Task: estimate the ωB97M-V/SMD//B3LYP-D4 result for the aqueous cleavage of the B-O bond of B(OH)F-OSi(OH)3 (a cluster model of borosilicate glass) by HF with H3PO4 (3 further explicit waters, etchant at 1 mol/L, its parts already together, associative path) (remark: this method missed its lab check; no saddle was found, so a constrained structure stands in for it).
Answer: electronic energy of the third transition state relative to the separated reactants, B-O breaks and 2 H transfers -33.6 kJ mol⁻¹